Task: estimate the r²SCAN ΔSCF on r²SCAN+rVV10 geometries result for a V atom (in ClOV; bonded to O and Cl, and to 2 O of the surface) of the adsorbed product of the step O-VOCl2* + H → O-VOCl* + HCl (earlier: VOCl3 binds at O-H and loses Cl as HCl) on silanol-terminated SiO<sub>2</sub> (α-cristobalite, (101) face) with 4.9 single ≡Si–OH sites per nm² (coverage 0.61 × 10¹⁴ cm⁻²) (remark: not checked against measurements; the product may have lower forms; less sure, as electrons probably drifted into a level that the hole pulls down; about the mean of a spin-split line; less sure for a transition metal in a compound).
Answer: core-level V 2p3/2 binding-energy shift (relative to V bonded to O and 3 Cl in gaseous VOCl3) -2.16 eV and final-state (screening) part of the V 2p3/2 shift (relative to V bonded to O and 3 Cl in gaseous VOCl3) -0.28 eV